cubic ZnSr4 (Pm-3m) | DFT-PBEsol | DOS within ~0.4 eV of EF 1.325 states/eV per atom
hexagonal Rh6BaSi4 (P-6m2) | WC | DOS within ~0.4 eV of EF 0.373 states/eV per atom
tetragonal In2Mg4N (I4_1/amd) | SCAN+rVV10 | DOS within ~0.4 eV of EF 0.163 states/eV per atom
tetragonal CrCuBaAs2 (I-4m2), neutral antisite chromium on the arsenic sublattice (Cr_As), calculated in a cell of 25 atoms | DFT-r2SCAN | DOS within ~0.4 eV of EF 0.429 states/eV per atom | degree of spin polarisation around EF 70.87 % | net spin magnetization integrated over the cell 20.35 Bohr magnetons | largest on-site spin moment 3.940 Bohr magnetons
monoclinic Mo3TaSeS5Te2 (Cm) | rVV10 | DOS within ~0.4 eV of EF 0.358 states/eV per atom | excess enthalpy over a mechanical mixture of Cm TaMo3Se6Te2 and Cm TaMo3S6Te2 -7.713 meV/atom
orthorhombic Al2CoPt6 (Fmmm) | DFT-r2SCAN (remark: doubtful) | DOS within ~0.4 eV of EF 0.419 states/eV per atom | degree of spin polarisation around EF -16.30 %
hexagonal Pd2HfMg (P6_3/mmc), neutral antisite palladium on the magnesium sublattice (Pd_Mg), calculated in a cell of 32 atoms | DFT-r2SCAN | DOS within ~0.4 eV of EF 0.511 states/eV per atom
monoclinic copper germanium telluride (Cc), gallium at the germanium position (Ga_Ge), 1 in every 6 substituted | DFT-r2SCAN | DOS within ~0.4 eV of EF 0.234 states/eV per atom
TiRhAl5 (P4/mmm) | r2SCAN+rVV10 | DOS within ~0.4 eV of EF 0.361 states/eV per atom
cubic AuIr2Te4 (Fd-3m) | DFT-HSE06 | DOS within ~0.4 eV of EF 0.317 states/eV per atom
tetragonal VTi3C2N2 (P4/mmm), neutral missing vanadium atom (Va_V), calculated in a cell of 32 atoms | DFT-r2SCAN | DOS within ~0.4 eV of EF 0.368 states/eV per atom
orthorhombic Al3ZnCu4 (Pmma), neutral missing zinc atom (v_Zn), calculated in a cell of 32 atoms | rMS-RPBEl | DOS within ~0.4 eV of EF 0.218 states/eV per atom